Q: What does AM05 give for Pb (space group Fm-3m, #225) (at 4 gigapascals)?
A: The density of states within about 0.2 eV of the Fermi level is 0.459 states/eV per atom and the mean Fermi velocity is 15.41 10⁵ m/s.